Simulation summary

We ran DFT (PBE) on KSnF3 (Pm-3m) (remark: without LO-TO splitting) and found that its top zone-centre optical mode is 122 cm-1.

When Mn1 Ni1 (R3̄m) (+3% biaxial strain in (0001), no Poisson relaxation) is calculated with DFT-LDA, the calculated electronic band gap is 0.0 eV. As measured, unstrained Mn1 Ni1 (L1_0, P4/mmm) has a band gap of 0 eV (a metal, no gap).

We ran DFT (r2SCAN) on I1 S4 Ti2 Y1 (P4/mmm) and found that its calculated electronic band gap is 0.0 eV.

We ran DFT (PBE) on Ba2SrHf3O9 (P4/mmm) and found that its G_VRH is 97.36 GPa, its polycrystalline Young's modulus (Hill) is 241.8 GPa, its Poisson's ratio (Hill) is 0.242, its v_L (polycrystal) is 6.035 km s⁻¹ and its v_t (polycrystal) is 3.521 km s⁻¹.